Simulation summary

r²SCAN + SOC gives Nb$_{3}$Co$_{4}$Ga$_{2}$ (#164) a MAE/V of -0.27 MJ/m³ and an anisotropy energy E$_{ani}$ of -0.052 meV per magnetic atom. r2SCAN predicts that YAu$_{4}$Bi (#216) has an EFG V$_{zz}$ (Au) of -22.8 ×10²¹ V/m², an EFG asymmetry parameter η at the Au site of 0.00, an Au NQCC (absolute value) of 301 MHz and a maximum gold nuclear quadrupole resonance (NQR) frequency of 151 MHz. r²SCAN+rVV10 gives Rb$_{6}$Au$_{2}$OCl$_{2}$ (#12) an EFG V$_{zz}$ (Au) of -3.19 ×10²¹ V/m², an EFG asymmetry parameter η at the Au site of 0.56, an Au NQCC (absolute value) of 42.2 MHz and a maximum gold nuclear quadrupole resonance (NQR) frequency of 22.2 MHz. r²SCAN + SOC predicts that La$_{2}$Ni$_{15}$Cu$_{2}$ (#166) has an orbital contribution to the La magnetic moment with spins oriented along the c axis of -0.011 μ_B and a μ$_{orb}$ of La (spins ∥ a) of -0.007 μ_B. r2SCAN gives Ag3Sn2Si3P6 (I-43m) (at 300 K) a phonon thermal conductivity (κ$_{ph}$) of 1.2 W m⁻¹ K⁻¹, a lattice thermal conductivity including grain-boundary scattering (100 nm grains) of 0.94 W m⁻¹ K⁻¹ and a thermal diffusivity α (lattice only) of 0.65 mm²/s. r²SCAN+rVV10 with HSE06 band edges predicts that CoPt (101)/SrMg$_{2}$Bi$_{2}$ (0001) (remark: this method failed a lab check: a barrier's change between two metals on one substrate) has a φ$_{Bp}$ of 0.13 eV. r2SCAN predicts that the 193Ir Mössbauer spectrum of Sc$_{4}$RuIr$_{2}$Sn (#166) has an Ir Mössbauer ΔE$_{Q}$ of -0.28 mm/s, an EFG V$_{zz}$ (Ir) of -1.81 ×10²¹ V/m² and an EFG asymmetry parameter η at the Ir site of 0.00. r²SCAN+rVV10 shifted to the HSE06 gap gives Ag$_{2}$RuO$_{2}$F$_{4}$ (#12) an α$_{dir}$(589 nm) of 7.9 per μm. r2SCAN gives the 193Ir Mössbauer spectrum of CdIrF$_{6}$ (#148) an Ir Mössbauer ΔE$_{Q}$ of 7.06 mm/s, an EFG V$_{zz}$ (Ir) of 45.8 ×10²¹ V/m² and an EFG asymmetry parameter η at the Ir site of 0.00. r2SCAN predicts that the 193Ir Mössbauer spectrum of HfFeIr$_{4}$Zn$_{2}$ (#123) has an Ir Mössbauer ΔE$_{Q}$ of -0.49 mm/s, an EFG V$_{zz}$ (Ir) of -2.92 ×10²¹ V/m² and an EFG asymmetry parameter η at the Ir site of 0.74. r2SCAN predicts that CaIn(BO$_{3}$)$_{2}$ (#148) has a T$_{C}$ of 87 K, a magnon bandwidth of 651 meV, a magnon stiffness of 347 meV Å² and an exchange stiffness of 1.2 pJ/m. r2SCAN gives a neutral palladium vacancy defect (Vac$_\text{Pd}$) in Cr$_{3}$PdN (#115) (Pd-rich limit) a formation energy before geometry optimization of 2.35 eV.